[r2SCAN+rVV10] Bi2Mg10Te7 (Imm2), (010) surface: valence band maximum below the vacuum level = 5.21 eV
[DFT (r2SCAN)] K3LiSiO4 (P21/c), (001) surface: valence band maximum below the vacuum level = 3.24 eV